First-principles data

CH2CH(ads) → CH2(ads) + CH(ads) on ε-TaN(10-11) (N termination)
functional: optB88-vdW//rev-vdW-DF2
remark: not checked against measurements
ΔE_r (each adsorbed species calculated separately): -0.64 eV